Calculated properties

Within r2SCAN on HSE06 geometries, the Nᵢ-Nᵢ associate in Ga1 N1 (charge +1, spin 1/2, about C1 symmetry, nucleus: Ga with 4 N at 1.91 to 1.95 Å, 2.73 Å from the atom with the most spin) is found to have a CQ(⁶⁹Ga) of 14.0 MHz and a ∫(ρ↑ − ρ↓) dV over the atom's Voronoi cell of 0.015 electrons.